Computed values

According to GGA-PBEsol, the (100) surface of Na4LiI5 (Immm) (8.9 Å film) has a surface formation energy of 0.2 J/m^2.
According to HSE, the (10-10) surface of Y4AuCu2Zn (R-3m) (7.1 Å film) (remark: doubtful: it includes the strain energy of another functional's geometry) has a surface formation energy of 1.2 J/m^2.
According to MACE-MPA-0 (machine-learned potential), V₃Ag₂(110) (I4/mmm) (slab thickness = 6.4 Å) has a surface formation energy of 1.5 J/m^2.
According to SevenNet-0 (machine-learned potential), ZrCd₃(111) (Pm3̄m) (slab thickness = 15.0 Å) has a surface formation energy of 0.8 J/m^2.
At the HSE03 level, tetragonal U₃Si(101) (slab thickness = 7.3 Å) (remark: doubtful: it includes the strain energy of another functional's geometry) shows a surface formation energy of 1.8 J/m^2.
According to MACE-MPA-0 (machine-learned potential), the (110) surface of RuPt (P4/nmm) (3.8 Å film) has a surface formation energy of 2.4 J/m^2.
At the r²SCAN level, BeZn₄S₃Te₂(112̄0) (R3m) (slab thickness = 7.9 Å) shows a surface formation energy of 0.2 J/m^2.
At the HSE level, ScPtNiSn(110) (F4̄3m) (slab thickness = 6.8 Å) (remark: doubtful: it includes the strain energy of another functional's geometry) shows a surface formation energy of 1.2 J/m^2.
At the r2SCAN+D3(BJ)-ATM level, the (010) surface of AgInTe2 (Pna21) (9.1 Å film) shows a surface formation energy of 0.3 J/m^2.
According to HSE, MgFeRhPt(110) (F4̄3m) (slab thickness = 6.4 Å) (remark: doubtful: it includes the strain energy of another functional's geometry) has a surface formation energy of 1.7 J/m^2.
At the r²SCAN level, the (010) surface of Hf2ZrRhAu2Al3 (Amm2) (17.4 Å film) shows a surface formation energy of 2.0 J/m^2.
According to HSE, Zr₂TiN(010) (Immm) (slab thickness = 6.1 Å) (remark: doubtful: it includes the strain energy of another functional's geometry) has a surface formation energy of 2.0 J/m^2.
At the GGA-PBEsol level, the (101) surface of Ti5MnRh4 (P4/mmm) (8.7 Å film) shows a surface formation energy of 2.7 J/m^2.
According to GGA-PBEsol, ScInZnSe₃(010) (P2₁/m) (slab thickness = 5.8 Å) has a surface formation energy of 0.5 J/m^2.
According to HSE, Au₄ZnGe(100) (Fddd) (slab thickness = 9.4 Å) (remark: doubtful: it includes the strain energy of another functional's geometry) has a surface formation energy of 0.4 J/m^2.
At the MACE-MPA-0 (machine-learned potential) level, CaRh₂GaSi(100) (P4/nmm) (slab thickness = 4.1 Å) shows a surface formation energy of 1.2 J/m^2.
At the HSE level, MnCoPt₂Ni₂(001) (P2/m) (slab thickness = 6.3 Å) (remark: doubtful: it includes the strain energy of another functional's geometry) shows a surface formation energy of 1.3 J/m^2.
According to HSE, the (110) surface of SrSnO3 (Cmcm) (12.2 Å film) has a surface formation energy of 1.0 J/m^2.
According to PET-MAD-S 1.6 (machine-learned potential), Y₄ScS₄(110) (I4/m) (slab thickness = 11.9 Å) has a surface formation energy of 1.1 J/m^2.
At the r²SCAN level, the (010) surface of Y2Fe2CSn2 (C2/m) (6.1 Å film) (remark: doubtful) shows a surface formation energy of 1.4 J/m^2.
According to r²SCAN, HfPdAs(101̄0) (P6̄2m) (slab thickness = 23.0 Å) has a surface formation energy of 1.6 J/m^2.
At the HSE level, Ti₂V₂C₃N(112̄0) (R3̄m) (slab thickness = 7.4 Å) (remark: doubtful: it includes the strain energy of another functional's geometry) shows a surface formation energy of 3.3 J/m^2.
At the r²SCAN level, the (110) surface of MoMn2Ga (P4/mmm) (6.3 Å film) (remark: doubtful) shows a surface formation energy of 1.7 J/m^2.
At the vdW-DF2 level, Ag₃Cu₇(101) (P4/mmm) (slab thickness = 8.4 Å) (remark: doubtful: it includes the strain energy of another functional's geometry) shows a surface formation energy of 0.8 J/m^2.
At the GGA-PBEsol level, GaAl₄As₄Sb(100) (I4̄m2) (slab thickness = 4.1 Å) shows a surface formation energy of 0.6 J/m^2.
According to PBEsol+U, CmCl₃(101̄0) (P6₃/m) (slab thickness = 6.4 Å) (remark: doubtful: it includes the strain energy of another functional's geometry) has a surface formation energy of 0.1 J/m^2.
At the r²SCAN level, Ga₄N₃As(010) (Cm) (slab thickness = 6.7 Å) shows a surface formation energy of 0.6 J/m^2.
At the vdW-DF3-opt1 level, La₂Cu₂GeSn(112̄0) (P6̄m2) (slab thickness = 8.8 Å) (remark: doubtful: it includes the strain energy of another functional's geometry) shows a surface formation energy of 1.3 J/m^2.
According to DFT-LDA, Na₂HgSe₂(100) (I4/mmm) (slab thickness = 10.6 Å) has a surface formation energy of 0.5 J/m^2.
According to HSE, BaCo₂Ga₅(100) (Immm) (slab thickness = 6.1 Å) (remark: doubtful: it includes the strain energy of another functional's geometry) has a surface formation energy of 1.1 J/m^2.
According to r²SCAN, NaMn₃O₆(010) (C2/m) (slab thickness = 12.6 Å) has a surface formation energy of 1.0 J/m^2.
According to HSE, Ta₃TiC₂Sn₂(112̄0) (P3m1) (slab thickness = 4.8 Å) (remark: doubtful: it includes the strain energy of another functional's geometry) has a surface formation energy of 2.1 J/m^2.